{"formula": "Cr8N (chromium nitride)", "sg": "P42/mnm", "case": "neutral vacancy on the N sublattice, periodic cell with 36 atoms", "xc": "GGA-PBEsol", "remark": "doubtful: the cells may be in different spin or electronic states, so their differences needn't come from the stated change", "density of electronic states g(E) within roughly 0.4 eV on either side of the Fermi level [states/eV per atom]": 0.815}
{"formula": "LaAuAs (lanthanum gold arsenide)", "sg": "P3m1", "case": "neutral As antisite on the Au site, periodic cell with 27 atoms", "xc": "vdW-DF-C09", "remark": "doubtful: a reported test of magnetic order or of stability may not show what is said of it", "density of electronic states g(E) within roughly 0.4 eV on either side of the Fermi level [states/eV per atom]": 0.412}
{"formula": "ZrPt2S3Se3", "sg": "P3m1", "case": "substitutional Te on the Se site (site 2 of 3), 1 out of 12", "xc": "DFT-LDA", "remark": "doubtful: it includes the strain energy of another functional's geometry", "substitution energy E_sub [eV]": 0.3}
{"formula": "intermetallic Ru2Zn11In", "sg": "Pmma", "case": "dopant pair: middle", "xc": "OFR2", "density of electronic states g(E) within roughly 0.4 eV on either side of the Fermi level [states/eV per atom]": 0.378}
{"formula": "ordered TaMoS3.5Te0.5", "sg": "P3m1", "case": "neutral Ta antisite on the Mo site (site 2 of 2), periodic cell with 36 atoms", "xc": "HSE12s", "density of electronic states g(E) within roughly 0.4 eV on either side of the Fermi level [states/eV per atom]": 0.394}
{"formula": "PdCu2Se4", "sg": "Imma", "case": "neutral Se-on-Pd antisite, 28-atom cell", "xc": "r²SCAN", "average outward breathing displacement of the defect's nearest neighbours [Å]": 0.120, "maximum host-atom displacement Δr_max [Å]": 0.130}
{"formula": "Sc2BiO2 (scandium bismuth oxide)", "sg": "I4/mmm", "case": "(101) surface, t_film = 7.0 Å", "xc": "WC", "remark": "doubtful: the k-mesh, or the interpolation on it, may be too coarse", "vacuum work function [eV]": 2.8}
{"formula": "Ti3Fe2Al", "sg": "P4/mmm", "case": "(101) surface, 11.1 Å film", "xc": "EAM (force field)", "surface energy σ [J m-2]": 1.6}
{"formula": "intermetallic FePt2Ni", "sg": "P4/mmm", "case": "substitutional W on the Ni site, 1 out of 8", "xc": "PBEsol+DMFT", "largest local d moment surviving at long times in the paramagnet [μ_B]": 2.784, "maximum instantaneous local moment of a d shell [μ_B]": 2.951}
{"formula": "PtGeS2Se", "sg": "C2/m", "case": "P substituting for S (2-fold site), 12.5% P", "xc": "r²SCAN", "net μ_spin per cell [μ_B]": 1, "maximum atom-resolved spin moment [μ_B]": 0.449}
{"formula": "Zr3TiSeTe7", "sg": "P3m1", "xc": "DFT-LDA", "density of electronic states g(E) within roughly 0.4 eV on either side of the Fermi level [states/eV per atom]": 0.475}
{"formula": "intermetallic ZrCuGa", "sg": "Pnma", "case": "substitutional Mn on the Cu site, 1 out of 8", "xc": "r²SCAN", "substitution energy E_sub [eV]": 0.2}
{"formula": "CaGeO3 perovskite", "sg": "Pnma", "case": "V substituting for Ge, 1 in 8", "xc": "GGA-PBEsol", "substitution energy E_sub [eV]": -2.1}
{"formula": "intermetallic Co4ZnGa3", "sg": "R-3m", "case": "(11-20) surface, t_film = 8.0 Å", "xc": "MACE-MPA-0 (machine-learned potential)", "surface energy σ [J m-2]": 1.6}
{"formula": "BaAgP", "sg": "P63/mmc", "xc": "HSE", "formation energy [eV per atom]": -0.8}
{"formula": "Na2Li2NpO5 (sodium lithium neptunium oxide)", "sg": "Cm", "xc": "r²SCAN", "net spin moment [μB/atom]": 0.1}
{"formula": "In6NAs5", "sg": "Cm", "case": "neutral H interstitial, 36-atom cell, from the pure elements", "xc": "PET-OMAD-S+D3(BJ) (machine-learned potential)", "energy of formation [eV]": -0.1}
{"formula": "intermetallic CuPt4Pd3", "sg": "Fmmm", "xc": "GGA-PBEsol", "volume per atom [Å³/atom]": 14}
{"formula": "enargite-type Cu3SbS4", "case": "substitutional Pb on the Sb site, 1 out of 4", "xc": "r²SCAN", "density of electronic states g(E) within roughly 0.4 eV on either side of the Fermi level [states/eV per atom]": 0.311}
{"formula": "VMo3Ga2C2 (vanadium molybdenum gallium carbide)", "sg": "P3m1", "case": "neutral C antisite on the Ga site (next to 6 Ga and 6 Mo), periodic cell with 32 atoms", "xc": "OFR2", "density of electronic states g(E) within roughly 0.4 eV on either side of the Fermi level [states/eV per atom]": 0.575}
{"formula": "intermetallic MoCoPt14", "sg": "P4/mmm", "case": "neutral Co antisite on the Pt site (site 1 of 5), 32-atom supercell, elemental reference states", "xc": "r²SCAN", "energy of formation [eV]": -0.6}
{"formula": "CdAs2", "sg": "I4122", "case": "Nb substituting for Cd, 1 in 8", "xc": "DFT-LDA", "remark": "doubtful: the moment doesn't fit the electron count, so bands are partly filled on this k-mesh", "net μ_spin per cell [μ_B]": 1.141, "maximum atom-resolved spin moment [μ_B]": 0.918}
{"formula": "ordered Sn0.6Ge0.4", "sg": "Cm", "case": "substitutional In on the Ge site (next to 3 Ge and 1 Sn), 1 out of 12", "xc": "r²SCAN", "density of electronic states g(E) within roughly 0.4 eV on either side of the Fermi level [states/eV per atom]": 0.142}
{"formula": "Na3InSb2 (sodium indium antimonide)", "sg": "P21/c", "case": "substitutional Sn on the Sb site (site 3 of 4), 1 out of 16", "xc": "N12", "remark": "doubtful", "substitution energy E_sub [eV]": 0.9}
{"formula": "ordered Hf0.25Zr0.75Se1.5Te0.5", "sg": "P3m1", "case": "substitutional Bi on the Se site (site 2 of 6), 1 out of 18", "xc": "HSE06+D3(BJ)", "remark": "doubtful: it includes the strain energy of another functional's geometry", "substitution energy E_sub [eV]": 2.9}
{"formula": "V2AlC MAX phase", "case": "neutral N interstitial, periodic cell with 32 atoms", "xc": "TPSS", "density of electronic states g(E) within roughly 0.4 eV on either side of the Fermi level [states/eV per atom]": 0.546}
{"formula": "InSiTe3", "sg": "P-31m", "case": "substitutional Ca on the In site, 1 out of 6", "xc": "GAM", "remark": "doubtful: it includes the strain energy of another functional's geometry", "substitution energy E_sub [eV]": -1.5}
{"formula": "anti-CdI2-type Ti2O", "sg": "P-3m1", "case": "substitutional S on the O site, 1 out of 9", "xc": "GGA-PBEsol", "density of electronic states g(E) within roughly 0.4 eV on either side of the Fermi level [states/eV per atom]": 0.483}
{"formula": "Y4As3Te", "sg": "P63/mmc", "case": "Cl substituting for Te, 1 in 6", "xc": "r²SCAN", "density of electronic states g(E) within roughly 0.4 eV on either side of the Fermi level [states/eV per atom]": 0.283}
{"formula": "ordered MoS1.5Te0.5", "sg": "C2/m", "xc": "HSE06+D3", "volume per atom [Å³/atom]": 20}
{"formula": "Ta2RuN3", "sg": "P-62m", "xc": "PET-OMAD-S (machine-learned potential)", "remark": "without LO-TO splitting", "ω_max(Γ) [cm^-1]": 738}
{"formula": "VCdI4 (vanadium cadmium iodide)", "sg": "C2/m", "xc": "HSE06+D3", "lattice constant a [Å]": 15.71, "b-axis length [Å]": 4.182, "length of lattice vector c [Å]": 7.285, "theoretical density [g/cm³]": 5.248, "average nearest-neighbour interatomic distance [Å]": 2.887, "interaxial angle β in the conventional cell [deg]": 117.5}